Calculated properties

r²SCAN predicts that a Zn atom (bonded to 3 O; to 4 O without the defect; 2.53 Å from the defect) at an O vacancy (charge 0; the missing O was bonded to 1 In, 1 Ga and 2 Zn; nearest metals Ga at 1.8 Å, In at 2.3 Å, Zn at 2.5 Å, Zn at 2.5 Å and Zn at 3.2 Å) in amorphous InGaZnO4 (remark: such values missed their lab check; a learned potential made the glass) has a nuclear quadrupole coupling constant C_Q of ⁶⁷Zn of 49.7 MHz and a η<sub>Q</sub> of 0.28.
a collision-limit estimate on ωB97M-V//PBE0-D3(BJ) gives the gas-phase reaction GaCl2(NMe2) → GaCl2 + NMe2 (remark: not checked against measurements) a maximum possible log10 k∞ at 200 °C, k∞ in s⁻¹ of -14.1, a maximum possible log10 k∞ at 300 °C, k∞ in s⁻¹ of -8.2 and a maximum possible log10 k∞ at 400 °C, k∞ in s⁻¹ of -4.1.